Calculations on Cd2Hg3Te6Zn (P3m1) with PET-MAD-S 1.6+D3(BJ) (machine-learned potential) yield a bulk modulus of 42 GPa.
With PBEsol, we obtain for BaN2Ti (I-42d) a C13 of 81.48 GPa, a C33 of 100.7 GPa, a C44 of 35.36 GPa, a Poisson's ratio (Voigt–Reuss–Hill average) of 0.350, a longitudinal wave velocity of the polycrystalline aggregate of 5.256 km/s and a shear sound speed (polycrystalline) of 2.526 km/s.
With PBEsol, we obtain for NaBiSe2 (R3m) a bulk modulus of 38 GPa.
Calculations on AuPSr (P-6m2) with r2SCAN yield a density of states within about 0.2 eV of the Fermi energy of 0.231 states/eV per atom and a mean Fermi speed of 3.974 10⁵ m/s.
With r2SCAN, we obtain for B2Ru2Y (I4/mmm) a volume per atom of 14.8 Å^3/atom.
Calculations on AlN2Y (P2/m) (on the lattice of ScAlN2) with HSE06 yield a computed lowest direct band-gap energy E_dir of 1.209 eV.
Calculations on C5NbSi3Ta (P3m1) (at 6 GPa) with PBEsol yield an electrical resistivity at 300 K of 145.6 micro-ohm cm.
With DD-PBE0, we obtain for AlAs3Ga3P (Amm2) a computed lowest direct band-gap energy E_dir of 1.472 eV.